With r²SCAN, we obtain for complex of one oxygen vacancy and 2 hydrogen atoms near the a-SiO₂/a-InGaZnO₄ interface (depth in a-InGaZnO₄ = 2.2 Å, relative to interface 1) (remark: one site in one model; shallow levels aren't counted; the passivant doesn't stay bonded at the defect; includes a wider rearrangement of the stack) a stable charge across the gap of amorphous InGaZnO4 of 4 e. Calculations on an O vacancy near the interface of amorphous HfO2 on amorphous InGaZnO4 (1.0 Å into the amorphous InGaZnO4 from interface 1) with r²SCAN (remark: one site in one model; shallow levels aren't counted; includes a wider rearrangement of the stack; a lower structure may be missing) yield a stable charge across the gap of amorphous InGaZnO4 of 2 e. Calculations on W on Ga's site with added H near the interface of amorphous Al2O3 on amorphous InGaZnO4 (2.4 Å into the amorphous InGaZnO4 from interface 1) with HSE (remark: one site in one model; shallow levels aren't counted) yield a stable charge across the gap of amorphous InGaZnO4 of 4 e.